formula	system	functional	remark	result
hydroxylated monoclinic HfO2(-111), with 2.3 terminal OH, 2.3 bridging OH and 2.3 H2O per nm²	N atom (bonded to 2 C and Hf; N-C 1.44 to 1.46 Å, N-Hf 2.04 Å) of intact adsorbed Hf(NMe2)4, coverage 0.76 per nm²	PBEsol ΔSCF on r2SCAN+rVV10 geometries	its lab check passed, but had no case like this; at best metastable, as a reacted form is lower; a bond of the surface opens	N 1s core-level binding energy (CLBE, from the surface's pre-adsorption vacuum level, aligned to one measured peak) 402.53 eV
TiN(111)/orthorhombic Hf₀.₅Zr₀.₅O₂/TiN(111) stack with 5.6 additional O atoms per nm²	N atom (bonded to 5 Ti at 1.96 to 2.11 Å; 2.2 Å from the defect's centre; 1.1 Å into the electrode from the electrode's outer plane that the polarization points towards) at a Ti vacancy (2.3 Å into the electrode from the electrode's outer plane that the polarization points towards) in a stack	LAK ΔSCF on r2SCAN geometries	atoms' shifts narrowly missed their lab check; one small model of the interface; the oxide has a head-to-head domain wall	N 1s BE (vs. EF, calibrated to one measured line) 397.01 eV; ΔBE of N 1s (reference: mean line inside the electrode, defect absent) 0.11 eV
clean (101)-oriented anatase-type TiO₂ surface	N atom (bonded to 2 C and Si) of intact adsorbed SiH(NMe2)3, surface coverage 0.86 nm⁻²	HSE06 ΔSCF on r2SCAN+rVV10 geometries	its lab check passed, but had no case like this; at best metastable, as a reacted form is lower	N 1s core-level binding energy (CLBE, from the surface's pre-adsorption vacuum level, aligned to one measured peak) 404.42 eV
chlorinated α-Al₂O₃ (0001), terminal Cl at 5.1 nm⁻², bridging OH at 5.1 nm⁻²	N atom (in C4H12NSi; bonded to 2 C and Si, and to Al of the surface) of the adsorbed product of the step O-H* + SiH2(NEt2)2 → O-SiH2(NEt2)* + HNEt2, surface coverage 0.73 nm⁻²	r2SCAN ΔSCF on r2SCAN+rVV10 geometries	its lab check passed, but had no case like this; the product may have lower forms	N 1s core-level binding energy (CLBE, from the surface's pre-adsorption vacuum level, aligned to one measured peak) 405.30 eV